According to r²SCAN, beryllium replacing indium neighboring a phosphorus-on-indium antisite in InP (charge 0, Cs symmetry, local vibrational mode: the 12th highest of 13 found about its light atoms, in a phonon gap) (remark: further local modes may be missing) has a fraction of the mode's kinetic energy on one P atom 2.71 Å from the defect P atom of 0.36, a fraction of the mode's kinetic energy localized on the defect's P atom of 0.12, a fraction of the mode's kinetic energy on a nearby In atom (largest contribution among 3 such atoms) of 0.10, a fraction of the mode's kinetic energy on a nearby In atom (2nd largest contribution among 3 such atoms) of 0.09, a squared amplitude of the normalized mass-weighted eigenvector on a nearby In atom (3rd largest value among 3 such atoms) of 0.08 and a kinetic-energy fraction of the mode carried by the higher-contributing of 2 P atoms 2.28 Å from the defect's P of 0.06. According to r²SCAN, a substitutional tin impurity neighboring an interstitial hydrogen atom in Ge (at the measured lattice, charge -1, C3v symmetry, local vibrational mode: the highest of 2, mainly a stretch of Ge-H) (remark: the cell may be too small) has a fraction of the mode's kinetic energy localized on the defect's H atom of 0.99 and an angle of the mode eigenvector to a ⟨111⟩ axis at the defect's hydrogen atom of 0 deg.